With vdW-DF-cx, we obtain for TiTaCu (P4/nmm) a density of states within about 0.2 eV of the Fermi level of 0.911 states/eV per atom.